Compound & Space group & Case & Method & Result \\
\hline
Bi3SbTe6 & R-3m & selenium-on-tellurium substitution, chemically ordered alloy, 3a site, 6 Bi neighbors, mean bond length 3.26 Å & r2SCAN+rVV10 & QTAIM charge of the Se atom with the defect in the 0 charge state -0.86 e \\
ferroelectric lithium niobate & R3c & selenium-on-oxygen substitution & r²SCAN & QTAIM charge of the Se atom with the defect in the +4 charge state 1.01 e; QTAIM charge of the Se atom with the defect in the +2 charge state 0.00 e; QTAIM charge of the Se atom with the defect in the 0 charge state -0.91 e \\